crystal, space group, case, theory, result, measured
Ta2SbO6F, #74, -, r2SCAN meta-GGA, r2SCAN high-frequency relative permittivity 5.40, -
SrLa2Se4, #122, -, r2SCAN meta-GGA, r2SCAN high-frequency relative permittivity 7.43, -
Y2Mo3O12, #32, -, "Meep, on r2SCAN with the gap of HSE06", WGP extinction ratio at 193 nm 37.5 dB; TM transmittance of the wire-grid polarizer at 193 nm 24 %, -
chalcopyrite BeSnAs2, #122, -, r2SCANh, formation enthalpy -0.27 eV per atom, -
KIn5S8, #8, -, r2SCAN+rVV10, magnetic moment 0.00 μB/atom, -
ordered In0.125Al0.875Sb, #216, temperature: 300, Boltzmann equation in PBEsol, "PBEsol-BTE ⟨κ_lat⟩ at 300 K 20.49 W m-1 K-1; PBEsol Boltzmann-transport lattice thermal conductivity κl along the lowest-κ direction at 300 K 20.49 W m-1 K-1; ratio of κph in the most conductive direction to that in the least conductive (300 K, Boltzmann equation, PBEsol) 1.00; mean relative phonon linewidth at 300 K (BTE, PBEsol) 0.38 %", -
BaPd2Zn2, #70, -, r2SCAN meta-GGA, magnetic moment 0.00 μB/atom, -
BaCdO2, #62, -, HSE06 hybrid DFT, calculated minimum direct energy gap 2.39 eV; calculated band-gap energy (incl. SOC) 2.28 eV, -
ZrGeSb, #129, -, DFT (PBEsol), frequency shift per unit pressure of the highest Gamma-point phonon 3.75 cm⁻¹ per GPa; mode Grüneisen parameter of the highest-frequency zone-center phonon 1.83; pressure coefficient of the highest-frequency Raman mode 3.58 cm⁻¹ per GPa; γ_min for Γ-point modes with ω > 50 cm⁻¹ 1.46; bulk modulus from hydrostatic compression 109 GPa; ω_max(Γ) without LO-TO splitting 224 cm^-1, -
rocksalt LaSe, #225, -, r2SCAN+rVV10, density 6.43 g cm⁻³; energy relative to competing phases -126 meV/atom; cohesive energy Ec 5.72 eV per atom; density of states at the Fermi level 0.62 per eV per atom, "cohesive energy 1062 kJ/mol (extrapolated to 0 K from high temperature, Knudsen effusion mass spectrometry)"
MgZr2Ga2, #127, -, "r2SCAN, with independent particles", extinction coefficient κ of the film at a wavelength of 248 nm 2.18; 248 nm refractive index (RI) of the film 2.30, -
ZrNbTe4, C2/m, -, rev-vdW-DF2, volume per atom 27.9 Å3/atom, -
ScZr, P-6m2, -, r2SCAN meta-GGA, shear modulus 41 GPa; Young's modulus E 104 GPa, -
MgBeGe2As4, I-4, -, G0W0 with spin-orbit coupling, calculated energy gap 1.44 eV, -
SrLaMgRuO6, #7, -, HSE06 hybrid DFT, calculated energy gap 2.48 eV, -
Ti3Re2Pd, #123, -, r2SCAN meta-GGA, formation enthalpy -0.56 eV per atom, -
Hg2BeTe3, #36, temperature: 300, HSE06 hybrid DFT, "lattice thermal conductivity along the c axis at 300 K (BTE, HSE06) 1.53 W m-1 K-1", -
HfSe, #187, -, r2SCAN+rVV10, magnetic moment 0.00 μB/atom, -
Hf3GeN, #63, -, "r2SCAN+rVV10, from the Fermi surface", ⟨ħω_p⟩ 3.44 eV, -
DyTcFe, #74, (001) facet, r2SCAN meta-GGA, specific surface energy 1.85 J/m^2, -
YMn2B6, #71, -, r2SCAN meta-GGA, maximum local magnetic moment 1.96 Bohr magnetons; magnetization 0.00 T; Fermi-level spin polarization magnitude 0.00 %; FM stabilisation energy against the most favourable competing order -134 meV per magnetic atom, -
hexagonal BaTiS3, #194, (11-20) facet, r2SCAN+rVV10, vacuum work function 5.29 eV, -
MgFeC2, #38, -, DFT (PBEsol), bulk modulus B0 143 GPa, -
SbSe, P-3m1, -, r2SCAN+rVV10, density 5.94 g cm⁻³; energy relative to competing phases 22 meV/atom; cohesive energy Ec 2.97 eV per atom; density of states at the Fermi level 0.03 per eV per atom, -
Zr2AsSe, #160, -, r2SCAN meta-GGA, formation enthalpy -1.33 eV per atom, -
RbCOF3, #14, -, HSE06+D3, calculated minimum direct energy gap 8.25 eV; density 3.05 g cm⁻³; energy relative to competing phases -2 meV/atom, -
Rb2PdF6, #225, -, r2SCAN+rVV10, shear modulus 11 GPa; Young's modulus E 29 GPa, -
Zr3Ni4As4, Immm, -, r2SCAN meta-GGA, calculated energy gap 0.00 eV, -
GaTi3N4, #221, -, r2SCAN meta-GGA, "r2SCAN electron-phonon resistivity at 300 K in the lowest-resistivity direction, including any SOC correction 29.43 uOhm cm", -
Lu6TeO12, R-3, (21-31) surface, r2SCAN meta-GGA, specific surface energy 1.28 J/m^2, -
weberite-type Y3TaO7, #20, -, Boltzmann equation in the hybrid HSE06, "coherence fraction κC/κL at 300 K (HSE06, BTE) 22.43 %; ratio of κL along the most conductive direction to that along the least conductive at 300 K (Boltzmann transport, HSE06) 1.47; phonon thermal conductivity κph at 300 K in the direction of poorest heat conduction, calculated with HSE06 2.46 W m-1 K-1; phonon ⟨Γ/ω⟩ at 300 K (HSE06, BTE) 3.66 %; average lattice thermal conductivity at 300 K from the Boltzmann transport equation (HSE06) 2.88 W m-1 K-1", -
Ca3Nb2O8, #88, -, HSE06 hybrid DFT, calculated energy gap 5.21 eV, -